Computed values

compound  symmetry  method  remark  result
monoclinic La2OSe2  P2_1/c, no. 14  r²SCAN shifted to the HSE06 gap  -  threshold energy for direct absorption of 1 per micrometer 3.04 eV; calculated optical absorption onset relative to Eg 0.07 eV; threshold energy for direct absorption of 10 per micrometer 3.58 eV; coefficient of direct absorption for 589 nm light 0.00 per μm; ideal solar cell efficiency η (thickness L = 0.5 μm, direct absorption) 4.0 %
Cd2PAt  I-42d  HSE06  -  calculated VBM–CBM gap 1.50 eV
monoclinic TlYCrBr6  C2, no. 5  r²SCAN+U+rVV10 shifted to the HSE06 gap  -  threshold energy for direct absorption of 1 per micrometer 2.95 eV; calculated optical absorption onset relative to Eg 0.06 eV; threshold energy for direct absorption of 10 per micrometer 5.37 eV; coefficient of direct absorption for 589 nm light 0.00 per μm; ideal solar cell efficiency η (thickness L = 0.5 μm, direct absorption) 2.4 %
K2CuMgCl5  Cmc21  r²SCAN+rVV10  -  V/N 23.8 Å³/atom
tetragonal Ca2Pt4AgSn3  P-4m2, no. 115  r2SCAN  -  R at λ = 450 nm 42 %; R at λ = 550 nm 57 %; R at λ = 633 nm 63 %; R at λ = 650 nm 64 %
monoclinic Na3ScCr2S6  C2/m, no. 12  r2SCAN  -  V/N 18.6 Å³/atom
tetragonal La4AgGa  P4/mcc, no. 124  r2SCAN  -  L* (CIELAB colour) 87; CIELAB a* (+ red, − green) -2; colour coordinate b* 2; CIE 1976 a,b chroma 3
tetragonal BaMg2InGa  I4mm, no. 107  r2SCAN  -  electric field gradient Vzz at Ba 6.66 ×10²¹ V/m²; Ba quadrupolar asymmetry parameter ηQ 0.00; Ba quadrupolar coupling magnitude 38.0 MHz; maximum barium nuclear quadrupole resonance (NQR) frequency 19.0 MHz; electric field gradient Vzz at Mg 0.46 ×10²¹ V/m²; Mg quadrupolar asymmetry parameter ηQ 0.14
monoclinic BaAgBiSe3  P2_1/m, no. 11  r²SCAN shifted to the HSE06 gap + SOC  -  refractive index at 589 nm at 34° to the c axis 3.67; refractive index for 589 nm light polarised at an angle of 49° to the a-axis 3.79; nb(589 nm) 4.09
tetragonal La2Zn3Ga5  P-4m2, no. 115  r2SCAN  -  plasma energy ħω_p 3.67 eV; root-mean-square Fermi velocity 6.07 ×10⁵ m/s; resistivity–mean free path product (ρλ) 23.8 ×10⁻¹⁶ Ω m²; lowest plasma frequency ωp 2.91 eV; largest principal plasma frequency 3.99 eV; resistivity–mean free path product along the best axis 20.8 ×10⁻¹⁶ Ω m²
tetragonal CaLa4Zn5  P4/mmm, no. 123  r2SCAN  -  interband contribution to ε2 at 0.5 eV 72; interband contribution to ε2 at 0.75 eV 42; interband contribution to ε2 at 1 eV 34; interband contribution to ε2 at 1.25 eV 31; interband contribution to ε2 at 1.5 eV 26; interband contribution to ε2 at 2 eV 19
monoclinic Cu2NiF9  C2, no. 5  r²SCAN+U  -  elastic stiffness constant C46 -24.5 GPa
tetragonal Y2RhIr3Si4  P-4m2, no. 115  r2SCAN  metallic, and in good metals electrons carry most of the heat  B/G ratio 1.64; compressional wave velocity 5.79 km/s; transverse wave speed cT 3.36 km/s; average sound speed v_avg 3.72 km/s; Debye temperature (ΘD) 437 K; amorphous limit of the lattice thermal conductivity 1.1 W m-1 K-1
orthorhombic In2CrPuO8  Cmmm, no. 65  r²SCAN+U  -  magnetic moment 0.33 μB per atom
cubic WFe4Ru  F-43m, no. 216  r2SCAN  -  size of the spin moment per tungsten atom with spin-orbit interaction included 0.61 μ_B; size of the spin moment per iron atom with spin-orbit interaction included 2.55 μ_B; size of the spin moment per ruthenium atom with spin-orbit interaction included 0.84 μ_B; total spin moment M_spin with spin–orbit coupling (SOC) 9.91 μB per formula unit
monoclinic Ag6In2Al  C2/c, no. 15  r2SCAN  -  Al 3p orbital occupancy per atom 2.5; occupied Al 3p band centre relative to EF -3.71 eV
trigonal K2VS2F  P-3m1, no. 164  r2SCAN  -  V atomic magnetic moment μ(V) 1.80 μ_B
rhombohedral Sr7CaMnFe7O24  R3m, no. 160  r²SCAN+U  -  Bader volume averaged over Sr sites 15.0 Å3; Bader volume averaged over Ca sites 11.9 Å3; Bader volume averaged over Mn sites 6.6 Å3; Bader volume averaged over Fe sites 6.6 Å3; Bader volume averaged over O sites 11.8 Å3
orthorhombic SrRuGa4  Pmma, no. 51  r2SCAN  -  NN Ru–Ga separation 2.37 Å; NN Sr–Ga separation 3.19 Å
NaSrP3O9  P-1  r2SCAN  -  E_f -2.63 eV/atom
monoclinic Ag3Co(NH3)2(CN)6  C2/c, no. 15  r²SCAN+rVV10 shifted to the HSE06 gap  -  threshold energy for direct absorption of 1 per micrometer 4.85 eV; calculated optical absorption onset relative to Eg 0.15 eV; threshold energy for direct absorption of 10 per micrometer 5.03 eV; coefficient of direct absorption for 589 nm light 0.00 per μm; ideal solar cell efficiency η (thickness L = 0.5 μm, direct absorption) 0.0 %
monoclinic UNpBr6  C2/m, no. 12  HSE06  -  calculated VBM–CBM gap 2.49 eV
hexagonal ScNiAl  P-62m, no. 189  r2SCAN  -  NN Ni–Al separation 2.44 Å; NN Sc–Ni separation 2.71 Å
tetragonal LaRhCuSn2  P4/nmm, no. 129  r2SCAN  -  NN Rh–Sn separation 2.59 Å; NN Cu–Sn separation 2.64 Å; NN La–Cu separation 3.43 Å